Simulation summary

r2SCAN run on BaSrAuGe2Si (Fmmm) finished: Fermi-level DOS including spin-orbit effects = 0.16 per eV per atom
r2SCAN run on Mg2Ir3Si (Cmmm) finished: Fermi-level DOS including spin-orbit effects = 0.18 per eV per atom, cohesive energy with SOC = 5.12 eV/atom
r2SCAN run on Ag6Pt5 (C2/m) finished: Fermi-level DOS including spin-orbit effects = 0.54 per eV per atom
r2SCAN run on PtRh3Fe4 (Pmma) finished: Fermi-level DOS including spin-orbit effects = 0.77 per eV per atom, cohesive energy with SOC = 5.13 eV/atom
r2SCAN run on IrNiLa3 (C2/m) finished: Fermi-level DOS including spin-orbit effects = 0.75 per eV per atom, cohesive energy with SOC = 4.95 eV/atom
r²SCAN+rVV10 run on Np3InRb4S8 (R-3m) finished: Fermi-level DOS including spin-orbit effects = 0.23 per eV per atom
r2SCAN run on Al5Co4Ta (P4/mmm) finished: Fermi-level DOS including spin-orbit effects = 0.31 per eV per atom, cohesive energy with SOC = 4.88 eV/atom
r2SCAN run on SnPt2SrSb (P21/m) finished: Fermi-level DOS including spin-orbit effects = 0.40 per eV per atom
r²SCAN+rVV10 run on SnBa2TeS5 (Cmc21) finished: Fermi-level DOS including spin-orbit effects = 0.11 per eV per atom
r2SCAN run on Ga6AuAc (P4/mmm) finished: Fermi-level DOS including spin-orbit effects = 0.22 per eV per atom
r2SCAN run on ordered Hf0.5Ti0.5Si2 (Amm2) finished: Fermi-level DOS including spin-orbit effects = 0.19 per eV per atom, cohesive energy with SOC = 5.42 eV/atom
r2SCAN run on TlZnLa (P63/mmc) finished: Fermi-level DOS including spin-orbit effects = 0.33 per eV per atom
r2SCAN run on Hf2TiNi2 (Immm) finished: Fermi-level DOS including spin-orbit effects = 0.96 per eV per atom, cohesive energy with SOC = 5.50 eV/atom
r2SCAN run on HfCu2Al5 (I4/mmm) finished: Fermi-level DOS including spin-orbit effects = 0.25 per eV per atom, cohesive energy with SOC = 4.29 eV/atom
r2SCAN run on Ag3PtLa4 (Pmm2) finished: Fermi-level DOS including spin-orbit effects = 0.86 per eV per atom
r2SCAN run on ordered Sr0.5Ca0.5Pt5 (Pmmm) finished: Fermi-level DOS including spin-orbit effects = 0.52 per eV per atom
r2SCAN run on Au3Ag2La2 (Cmcm) finished: Fermi-level DOS including spin-orbit effects = 0.53 per eV per atom
r2SCAN run on Ir5W4Nb (P4/mmm) finished: Fermi-level DOS including spin-orbit effects = 0.50 per eV per atom, cohesive energy with SOC = 7.21 eV/atom
r2SCAN run on Fe2Gd2I (P63/mmc) finished: Fermi-level DOS including spin-orbit effects = 0.63 per eV per atom
r2SCAN run on ThGd2P3 (Immm) finished: Fermi-level DOS including spin-orbit effects = 0.27 per eV per atom
r2SCAN run on Au2PtY (I4/mmm) finished: Fermi-level DOS including spin-orbit effects = 0.37 per eV per atom
r2SCAN run on Sn3Rh4Sb (Pm) finished: Fermi-level DOS including spin-orbit effects = 0.46 per eV per atom
r2SCAN run on Au2ScY2 (P4/mbm) finished: Fermi-level DOS including spin-orbit effects = 1.23 per eV per atom
r2SCAN run on RuW2B2 (Pnnm) finished: Fermi-level DOS including spin-orbit effects = 0.56 per eV per atom, cohesive energy with SOC = 7.04 eV/atom
r2SCAN run on Re3CrSc2 (R-3m) finished: Fermi-level DOS including spin-orbit effects = 0.44 per eV per atom
r2SCAN run on Au3PtPd2 (P-1) finished: Fermi-level DOS including spin-orbit effects = 0.60 per eV per atom
r2SCAN run on GaWTi2 (P4/mmm) finished: Fermi-level DOS including spin-orbit effects = 0.57 per eV per atom
r2SCAN run on WNi9Sn2 (P4/mmm) finished: Fermi-level DOS including spin-orbit effects = 0.83 per eV per atom
r2SCAN run on In2Au3Ba (Cmcm) finished: Fermi-level DOS including spin-orbit effects = 0.52 per eV per atom
r²SCAN+rVV10 run on PtLa2As (Cmcm) finished: Fermi-level DOS including spin-orbit effects = 0.58 per eV per atom
r2SCAN run on NbPt2 (Immm) finished: Fermi-level DOS including spin-orbit effects = 0.53 per eV per atom, cohesive energy with SOC = 6.30 eV/atom
r2SCAN run on In4CuPtSr2 (Amm2) finished: Fermi-level DOS including spin-orbit effects = 0.40 per eV per atom